Calculated properties

Compound  Symmetry  Theory  Result
SrRaAs6  Cm, no. 8  r²SCAN+rVV10  volume-specific absorption cross-section σ_abs/V of a small sphere in H₂O (400–700 nm) 7.3 μm²/μm³; volume-specific absorption cross-section σ_abs/V of a small sphere in H₂O (700–1350 nm) 2.1 μm²/μm³
SrP  P-62m, no. 189  r²SCAN+rVV10  electron band mass 0.34 m0
V2LaSr3O8  Amm2, no. 38  r²SCAN+U  modulus of elasticity in shear 80.2 GPa; Young modulus 203 GPa; Poisson coefficient 0.26; density ρ 5.61 g/cm^3; inverse volume compressibility 144 GPa; A_U 0.02
AlNiNb  I4mm, no. 107  r²SCAN  Nb 4d projected DOS at the Fermi level (states/eV per Nb atom) 0.63; Ni 3d projected DOS at the Fermi level (states/eV per Ni atom) 0.65; Al 3p projected DOS at the Fermi level (states/eV per Al atom) 0.15
Os4Nd3Ge13  Pm-3n, no. 223  r²SCAN  bulk elastic modulus 124 GPa
Ce8TaS17  C2/m  r²SCAN  mean Bader atomic volume of cerium 18.6 Å3; mean Bader atomic volume of tantalum 11.7 Å3; mean Bader atomic volume of sulfur 26.2 Å3
Gd2CaPo4  P2/m, no. 10  r²SCAN+rVV10  nearest-neighbour Gd–Po distance 3.12 Å; nearest-neighbour Ca–Po distance 3.17 Å
ZnSr2PoO6  C2/m, no. 12  r²SCAN  m_e* (DOS) 0.48 m0; effective DOS N_c (T = 300 K) 8.4e+18 cm⁻³; energy offset of the second conduction band from the first 5.00 eV; hole eff. mass 0.97 m0; density-of-states mass m_d* for holes 2.3 m0; effective density of states for holes at T = 300 K 8.7e+19 cm⁻³
Y4LaTe6  Cmcm, no. 63  r²SCAN+rVV10  nearest-neighbour Y–Te distance 3.05 Å; nearest-neighbour La–Te distance 3.21 Å
GaMgSc2  Fm-3m, no. 225  r²SCAN  nearest-neighbour Sc–Ga distance 2.97 Å; nearest-neighbour Sc–Mg distance 2.97 Å
Mn4ZnN3  P63/mmc, no. 194  r²SCAN  Zn 3d projected DOS at the Fermi level (states/eV per Zn atom) 0.009; Mn 3d projected DOS at the Fermi level (states/eV per Mn atom) 0.38; N 2p projected DOS at the Fermi level (states/eV per N atom) 0.17
Cu4Li3KF12  C2/m, no. 12  r²SCAN  hole effective mass m_h* at 6° from the (100) normal 2.5 m0; effective mass of holes in the b direction 5.1 m0; effective mass of holes at 6° to the c-axis 6.3 m0